Simulation summary

YSc2InN4 in I-4m2, tetragonal / PBEsol / directionally averaged hole effective mass (harmonic mean): 0.392 m_e / shear modulus (VRH average): 125.8 GPa / polycrystalline Young's modulus (Hill): 308.5 GPa / elastic tensor component C11: 338.8 GPa / elastic tensor component C12: 109.3 GPa
SnGe4SeTe4 in Cm, monoclinic, -2% biaxial strain in the (100) plane / SCAN (remark: doubtful: the gap is so narrow that the bands may be inverted) / directionally averaged hole effective mass (harmonic mean): 0.155 m_e